Computed values

Br₂ on the bare CoSi₂(111) surface, terminated by a complete Si-Co-Si trilayer (coverage 0.91 per nm², reacted: split into 2 × Br (on Co and Si), 1 Br-Br bond opened) was studied in rev-vdW-DF2, where its shortest Br-Co bond length between adsorbate and surface equals 2.54 angstrom.
Within vdW-DF2, bromine adatom on a clean cobalt (0001) surface (adsorbate surface density 1.19 × 10¹⁸ m⁻²) is found to have a shortest Br-Co bond length between adsorbate and surface of 2.60 angstrom.